First-principles data

gaseous LaCl2(NHMe)⁺, doublet, cation of: dichloro(methylamido)lanthanum
functional: ωB97X-D3(BJ)
lanthanum–chlorine distance (centre to ligand): 2.528 Å
La–N distance: 2.561 Å
Cl-La-Cl bond angle: 113 deg
smallest Cl–La–N bond angle: 92 deg
largest ∠Cl–La–N: 93 deg

H_i in amorphous InGaZnO$_{4}$, structure 5, 168 atoms per cell
functional: HSE06 (relaxed in HSE06)
remark: a learned potential made the glass; the activation energy is too high, to judge by measurements
percolation barrier for migration, referenced to the deepest site, charge +1: 1.35 eV

gaseous Ir(dmae), name: (2-dimethylaminoethoxo)iridium
functional: ωB97M-V//ωB97X-D3(BJ)
remark: not checked against measurements
vertical ionization potential: 6.19 eV
adiabatic IP: 6.08 eV
vertical electron affinity: 0.09 eV

amorphous In-Ga-Zn oxide (In:Ga:Zn = 2:1:1), O atom (bonded to 2 In and 1 Ga; 2.87 Å from the defect) at an O vacancy (charge +2; the missing O was bonded to 3 In and 1 Zn; nearest metals In at 2.2 Å, In at 2.6 Å, Zn at 2.7 Å, In at 2.7 Å and In at 3.3 Å)
functional: r2SCAN
remark: not checked against measurements; a learned potential made the glass; includes a lasting rearrangement of the glass; without the cell's charged background, about 0.2 eV higher per unit of positive charge; with the core hole its sign may differ
initial-state ΔBE(O 1s) vs. the O mean in the defect-free film: -0.01 eV
change in the atom's initial-state O 1s binding energy on introducing the defect: 0.18 eV